First-principles data

Within PBE0-D3(BJ)/SMD//B3LYP-D4, the aqueous cleavage of the Si-O bond of Si(CH=CH2)(OH)2-OSiH3 (a cluster model of a low-k film or a silane's monolayer) by HF (3 further explicit waters, etchant at 1 mol/L, associative path) (remark: this method missed its lab check; the change with temperature is unreliable) is found to have a per-bond log10 TST rate (rate in s⁻¹) for 1 M etchant at T = 80 °C of 3.4. Ga-O bond breaking by F⁻(aq) in Ga2O3 modeled as a Ga(OH)F(H2O)-OGa(OH)2(H2O) cluster (microsolvated by 3 extra waters, 1 mol/L etchant, metal binds the entering ligand first) was studied in LC-ωPBE-D3(BJ)/SMD//B3LYP-D4 (remark: this method missed its lab check; the change with temperature is unreliable; the metal has fewer neighbors than in many solids, so may react far more easily than its film; the metal may hold too few waters; ωB97M-V's barriers on metals are below measured ones; forms with a further bridge, which can be much lower, were left out), where its per-bond log10 TST rate (rate in s⁻¹) for 1 M etchant at T = 80 °C equals 8.5. Within ωB97M-V/C-PCM//B3LYP-D4, the aqueous cleavage of the Si-N bond of Si(OH)2-NH in the ring Si(OH)2NH(SiH2NH)3 (a cluster model of silicon nitride) by F⁻ (3 extra explicit H2O, [etchant] = 1 M, associative pathway) (remark: this method missed its lab check; the change with temperature is unreliable; ωB97M-V's Si-N barriers are far below those from measured etch rates) is found to have a per-bond log10 TST rate (rate in s⁻¹) for 1 M etchant at T = 80 °C of 0.4. the aqueous cleavage of the Si-Si bond of SiH2(OH)-SiH2OH (a cluster model of silicon) by OH⁻ (3 further explicit waters, etchant at 1 mol/L, associative path) was studied in PBE0-D3(BJ)/SMD//B3LYP-D4 (remark: this method missed its lab check; the change with temperature is unreliable), where its per-bond log10 TST rate (rate in s⁻¹) for 1 M etchant at T = 80 °C equals 4.5. Within LC-ωPBE-D3(BJ)/SMD//B3LYP-D4, the bond-cleaving attack of F⁻ in water on the Ti–N bond of Ti(OH)3-NH2 (a model cluster for an oxidized Ti nitride surface) (microsolvated by 3 extra waters, 1 mol/L etchant, metal binds the entering ligand first) (remark: this method missed its lab check; the change with temperature is unreliable; the metal has fewer neighbors than in many solids, so may react far more easily than its film; the metal may hold too few waters; ωB97M-V's barriers on metals are below measured ones) is found to have a per-bond log10 TST rate (rate in s⁻¹) for 1 M etchant at T = 80 °C of 7.4. Within LC-ωPBE-D3(BJ)/SMD//B3LYP-D4, the aqueous cleavage of the Si-H bond of Si(OH)F2-H by HF (3 further explicit waters, etchant at 1 mol/L, associative path) (remark: this method missed its lab check; the change with temperature is unreliable) is found to have a per-bond log10 TST rate (rate in s⁻¹) for 1 M etchant at T = 80 °C of 1.8. Si–O bond cleavage in Si(OH)2F-OSi(OH)3 (SiO2 cluster model) by HF with acetic acid in aqueous solution (associative mechanism, 3 additional explicit waters, preformed etchant complex at 1 mol/L) was studied in r2SCAN-D4/SMD//B3LYP-D4 (remark: this method missed its lab check; the change with temperature is unreliable), where its common logarithm of the transition-state theory (TST) rate per bond per second with 1 molar pre-associated etchant at 80 °C equals 6.4. Within r2SCAN-D4/SMD//B3LYP-D4, the wet-etch step in which aqueous HF2⁻ breaks the Ga-P bond of the GaP cluster model Ga(OH)2(H2O)-PH2 (microsolvated by 3 extra waters, 1 mol/L etchant, metal binds the entering ligand first) (remark: this method missed its lab check; the change with temperature is unreliable; the metal has fewer neighbors than in many solids, so may react far more easily than its film; the metal may hold too few waters; ωB97M-V's barriers on metals are below measured ones) is found to have a per-bond log10 TST rate (rate in s⁻¹) for 1 M etchant at T = 80 °C of 3.1. Within ωB97M-V/C-PCM//B3LYP-D4, the oxidation of the Ge–H bond in the SiGe cluster model Ge(SiH3)F2–H by H2O2 in aqueous solution (3 more waters included explicitly, 1 mol dm⁻³ etchant, oxidation proceeds stepwise) (remark: this method missed its lab check; the change with temperature is unreliable; probably too high, as this functional overestimates saddles with a long O-O bond; ωB97M-V's barriers for Ge and SiGe are far above those from measured etch rates) is found to have a per-bond log10 TST rate (rate in s⁻¹) for 1 M etchant at T = 80 °C of -8.2. the wet-etch reaction in which aqueous F⁻ breaks the Si-Si bond of silicon modeled as a SiH2(SiH3)-SiH3 cluster (1 further explicit water, etchant at 1 mol/L, associative path) was studied in ωB97M-V/C-PCM//B3LYP-D4 (remark: this method missed its lab check; the change with temperature is unreliable; rough, as its top isn't a saddle; with so few waters the separated reactants lie too high, so the etchant seems too reactive), where its per-bond log10 TST rate (rate in s⁻¹) for 1 M etchant at T = 80 °C equals 3.8. the aqueous cleavage of the Si-O bond of Si(CH=CH2)(OH)2-OSiH3 (a cluster model of a low-k film or a silane's monolayer) by acid hydrolysis with H3O⁺ (3 further explicit waters, etchant at 1 mol/L, associative path) was studied in PBE0-D3(BJ)/SMD//B3LYP-D4 (remark: this method missed its lab check; the change with temperature is unreliable; a structure keeps a stray imaginary mode; probably too high, as the hydronium must stay beside the bond), where its per-bond log10 TST rate (rate in s⁻¹) for 1 M etchant at T = 80 °C equals -1.7 and its per-bond log10 TST rate (rate in s⁻¹) for 1 M etchant at T = 160 °C equals -0.9. Within LC-ωPBE-D3(BJ)/SMD//B3LYP-D4, the aqueous cleavage of the Zn-O bond of Zn(OH)(H2O)2-OIn(OH)2(H2O) (a cluster model of an oxide of In, Ga, Zn or Sn, such as IGZO or ITO) by F⁻ (microsolvated by 3 extra waters, 1 mol/L etchant, metal binds the entering ligand first) (remark: this method missed its lab check; the change with temperature is unreliable; the metal has fewer neighbors than in many solids, so may react far more easily than its film; the metal may hold too few waters; ωB97M-V's barriers on metals are below measured ones; forms with a further bridge, which can be much lower, were left out) is found to have a per-bond log10 TST rate (rate in s⁻¹) for 1 M etchant at T = 80 °C of 5.3. Within r2SCAN-D4/SMD//B3LYP-D4, Si(CH3)(OH)2–OSiH3 + H3O⁺(aq) (Si–O acid hydrolysis, low-k OSG cluster model) (3 extra explicit H2O, [etchant] = 1 M, associative pathway) (remark: this method missed its lab check; the change with temperature is unreliable; probably too high, as the hydronium must stay beside the bond) is found to have a per-bond log10 TST rate (rate in s⁻¹) for 1 M etchant at T = 80 °C of -1.2 and a per-bond log10 TST rate (rate in s⁻¹) for 1 M etchant at T = 160 °C of -0.4. the SiH(GeH3)F-H + CH3CO3H reaction in water (Si-H bond oxidation, SiGe cluster model) (3 more waters included explicitly, 1 mol dm⁻³ etchant, oxidation proceeds stepwise) was studied in ωB97M-V/C-PCM//B3LYP-D4 (remark: this method missed its lab check; the change with temperature is unreliable), where its per-bond log10 TST rate (rate in s⁻¹) for 1 M etchant at T = 80 °C equals -2.9. the splitting of the germanium–oxygen bond of GeF3-OSiH3, a cluster mimicking the oxide formed from SiGe, by a water molecule in aqueous solution (extra explicit H2O: 3, medium: pure water, mechanism: associative) was studied in r2SCAN-D4/SMD//B3LYP-D4 (remark: this method missed its lab check; the change with temperature is unreliable), where its log10(k_Eyring/s⁻¹) per bond at 80 °C in pure water equals 5.7 and its log10(k_Eyring/s⁻¹) per bond at 160 °C in pure water equals 7.0. Within LC-ωPBE-D3(BJ)/SMD//B3LYP-D4, Ge-Si bond breaking by F⁻(aq) in SiGe modeled as a Ge(GeH3)(SiH3)(OH)-SiH3 cluster (direct mechanism with no adduct intermediate, 3 additional explicit waters, etchant concentration 1 mol/L) (remark: this method missed its lab check; the change with temperature is unreliable; rough, as its top isn't a saddle; ωB97M-V's barriers for Ge and SiGe are far above those from measured etch rates) is found to have a per-bond log10 TST rate (rate in s⁻¹) for 1 M etchant at T = 80 °C of -12.7. Within r2SCAN-D4/SMD//B3LYP-D4, Si nitride Si-N bond cleavage by HF + H3O⁺ (Si(NH2)F2-NHSiH3 cluster, water as solvent) (associative mechanism, 3 additional explicit waters, preformed etchant complex at 1 mol/L) (remark: this method missed its lab check; the change with temperature is unreliable; probably overstates the barrier, as another protonated group would leave first; ωB97M-V's Si-N barriers are far below those from measured etch rates) is found to have a common logarithm of the transition-state theory (TST) rate per bond per second with 1 molar pre-associated etchant at 80 °C of 6.0. Within LC-ωPBE-D3(BJ)/SMD//B3LYP-D4, aqueous Ge–H oxidation of Ge, modeled by the cluster GeH(GeH3)2-H, with HO2⁻ as the oxidizing agent (1 further explicit water, etchant at 1 mol/L, one-step oxidation) (remark: this method missed its lab check; the change with temperature is unreliable; with so few waters the separated reactants lie too high, so the etchant seems too reactive; ωB97M-V's barriers for Ge and SiGe are far above those from measured etch rates) is found to have a per-bond log10 TST rate (rate in s⁻¹) for 1 M etchant at T = 80 °C of -10.7. aqueous-phase scission of the silicon–oxygen bond in Si(OH)2F-OSiH3 (a molecular model for SiO2) by NH3 (3 extra explicit H2O, [etchant] = 1 M, associative pathway) was studied in PBE0-D3(BJ)/SMD//B3LYP-D4 (remark: this method missed its lab check; the change with temperature is unreliable), where its per-bond log10 TST rate (rate in s⁻¹) for 1 M etchant at T = 80 °C equals -2.8. Within r2SCAN-D4/SMD//B3LYP-D4, aqueous acid attack by H3O⁺ on cluster-modeled SiO2 (Si(OSiH3)2(OH)-OSiH3) with hydrolytic Si-O bond rupture (3 extra explicit H2O, [etchant] = 1 M, associative pathway) (remark: this method missed its lab check; the change with temperature is unreliable; probably too high, as the hydronium must stay beside the bond) is found to have a per-bond log10 TST rate (rate in s⁻¹) for 1 M etchant at T = 80 °C of -1.5 and a per-bond log10 TST rate (rate in s⁻¹) for 1 M etchant at T = 160 °C of -0.8. the nucleophilic cleavage of the Si–Si bond by HO2⁻(aq) (O–O intact) in the silicon model cluster Si(SiH3)F2-SiH3 (3 extra explicit H2O, [etchant] = 1 M, associative pathway) was studied in PBE0-D3(BJ)/SMD//B3LYP-D4 (remark: this method missed its lab check; the change with temperature is unreliable; rough, as its top isn't a saddle), where its per-bond log10 TST rate (rate in s⁻¹) for 1 M etchant at T = 80 °C equals 2.8. the aqueous oxidation of the Si-H bond of Si(GeH3)(SiH3)(OH)-H (a cluster model of SiGe) by H2O2 (3 further explicit waters, etchant at 1 mol/L, multistep oxidation) was studied in ωB97M-V/C-PCM//B3LYP-D4 (remark: this method missed its lab check; the change with temperature is unreliable), where its per-bond log10 TST rate (rate in s⁻¹) for 1 M etchant at T = 80 °C equals -8.2. Within ωB97M-V/C-PCM//B3LYP-D4, the aqueous cleavage of the In-N bond of In(OH)2(H2O)-NH2 (a cluster model of InN) by HCl (3 further explicit waters, etchant at 1 mol/L, its parts already together, a path on which the metal first binds the new group) (remark: this method missed its lab check; the change with temperature is unreliable; the metal has fewer neighbors than in many solids, so may react far more easily than its film; the metal may hold too few waters; ωB97M-V's barriers on metals are below measured ones) is found to have a common logarithm of the transition-state theory (TST) rate per bond per second with 1 molar pre-associated etchant at 80 °C of 5.6. aqueous-phase scission of the molybdenum–oxygen bond in MoO2(OH)-OMoO2OH (a molecular model for MoO3) by HF (microsolvated by 3 extra waters, 1 mol/L etchant, metal binds the entering ligand first) was studied in DLPNO-CCSD(T)/CBS//B3LYP-D4 plus ωB97M-V/SMD solvation (remark: this method missed its lab check; the change with temperature is unreliable; the metal has fewer neighbors than in many solids, so may react far more easily than its film; the metal may hold too few waters; ωB97M-V's barriers on metals are below measured ones; forms with a further bridge, which can be much lower, were left out), where its per-bond log10 TST rate (rate in s⁻¹) for 1 M etchant at T = 80 °C equals -0.3.